According to DD-PBE0, the F_O defect in a-In-Ga-O (In/Ga = 2/1) (at an O site originally bonded to Ga at 1.85 Å, In at 2.17 Å, In at 2.18 Å, Ga at 2.23 Å) (remark: a learned potential made the glass; not checked against measurements; one site in one model) has a transition level (1+/1-) below Ec of -0.55 eV.

At the HSE06-D3(BJ)//r2SCAN+rVV10 with a ωB97M-V cluster correction level, the reaction PH3(g) → PH2* + H* (dissociative adsorption) at two bonded surface atoms (bare Ge and bare Ge) on otherwise H-terminated Ge(110) (1.36 nm² cell) (remark: not checked against measurements) shows a binding energy before reaction (negative if bound) of -0.90 eV and an energy change on going from the separated reactants to the product of -1.73 eV.